Simulation summary

We ran vdW-DF2 on a two-dimensional crystal of monoclinic ordered Hf$_{0.5}$Zr$_{0.5}$S$_2$ (C2/m) (1 layer) and found that its valence band maximum below the vacuum level is 6.60 eV.
When a two-dimensional crystal of monoclinic Mo$_2$W$_2$S$_5$Se$_3$ (Cm) (2 layers) is calculated with HSE06@PBE (remark: doubtful), the valence band maximum below the vacuum level is 4.77 eV.
We ran AM05 on a (001) slab of karrooite (magnesium dititanate) (15.2 Å film) and found that its valence band maximum below the vacuum level is 6.06 eV.
When trigonal ordered Ga$_{0.75}$Al$_{0.25}$As(11$\bar{2}$0) (P3m1) (8.0 Å film) is calculated with HSE06@PBE, the valence band maximum below the vacuum level is 5.63 eV.
When a two-dimensional crystal of monoclinic hafnium trisulfide (HfS$_3$) (P2$_1$/m) (1 layer) is calculated with DFT (LDA), the valence band maximum below the vacuum level is 6.06 eV.
When chalcopyrite copper gallium diselenide(110) (4.0 Å film) is calculated with DFT-PBEsol, the valence band maximum below the vacuum level is 5.60 eV.
We ran HSE06@PBE on the (10-10) surface of wurtzite GaAs (P63mc) (3.5 Å film) and found that its valence band maximum below the vacuum level is 5.67 eV. Experimentally, GaAs (F-43m) has an ionisation energy of 5.56 eV.
We ran DFT (LDA) on a sheet of BiSbSeTe2 (R3m) (2 layers) (remark: doubtful) and found that its valence band maximum below the vacuum level is 5.23 eV.
We ran HSE06@PBE on a (100) slab of tetragonal tin dioxide (SnO$_2$) (I4/m) (16.2 Å film) and found that its valence band maximum below the vacuum level is 8.41 eV. When SnO2 (P42/mnm) is measured, the ionisation energy is 7.9 eV (valence band maximum relative to vacuum).
When monoclinic silver carbonate(001) (15.0 Å film) is calculated with RPBE, the valence band maximum below the vacuum level is 5.88 eV.
We ran rev-vdW-DF2 on a two-dimensional crystal of GeBiSbTe4 (R3m) (1L) (remark: doubtful) and found that its valence band maximum below the vacuum level is 5.37 eV.
When alpha-quartz germania(0001) (P3$_2$21) (5.7 Å film) is calculated with HSE06@PBE, the valence band maximum below the vacuum level is 9.53 eV.
When trigonal ordered Sc$_{0.5}$Ga$_{0.5}$N(11$\bar{2}$0) (P3m1) (6.7 Å film) is calculated with DFT-PBEsol, the valence band maximum below the vacuum level is 4.50 eV.
When a two-dimensional crystal of hexagonal MoSSe (P6$_3$mc) (3 layers) is calculated with PBE+D3(BJ) (remark: doubtful), the valence band maximum below the vacuum level is 3.83 eV.
When a two-dimensional crystal of indium monosulfide (InS) is calculated with r²SCAN+D3(BJ), the valence band maximum below the vacuum level is 6.64 eV.
We ran DFT-PBE on trigonal Al$_2$InP$_3$(11$\bar{2}$0) (P3m1) (6.0 Å film) and found that its valence band maximum below the vacuum level is 5.52 eV.
When rhombohedral HfBaN$_2$(11$\bar{2}$0) (R3m) (5.5 Å film) is calculated with DFT-PBEsol, the valence band maximum below the vacuum level is 2.81 eV.
When the (11-20) surface of InAlSb2 (R3m) (6.8 Å film) is calculated with PBE+D3, the valence band maximum below the vacuum level is 4.74 eV.
When 3C-silicon carbide(110) (6.2 Å film, hydrogen-capped) is calculated with DFT-PBEsol, the valence band maximum below the vacuum level is 5.15 eV.
When a two-dimensional crystal of ordered Sc$_2$S$_{1.5}$Se$_{1.5}$ is calculated with DFT-HSE06, the valence band maximum below the vacuum level is 7.08 eV.
We ran PBE+D3(BJ) on rhombohedral AlInPSb(11$\bar{2}$0) (R3m) (4.3 Å film) and found that its valence band maximum below the vacuum level is 5.31 eV.
We ran LAK on barite-type barium selenate(100) (4.6 Å film) and found that its valence band maximum below the vacuum level is 7.40 eV.
When a two-dimensional crystal of monoclinic Ga$_2$Te$_2$ClI (P2/m) (4 layers) is calculated with DFT (LDA), the valence band maximum below the vacuum level is 5.80 eV.
When a two-dimensional crystal of tetragonal silver iodide (2 layers) is calculated with PBE+D3(BJ), the valence band maximum below the vacuum level is 5.50 eV.